Calculated properties

Within r2SCAN+rVV10 shifted to the HSE06 gap, C$_{20}$H$_5$F$_5$ [P$\bar{1}$] is found to have an index of refraction at 589 nm of 2.67 and a birefringence value (Δn) at λ = 589 nm of 3.080.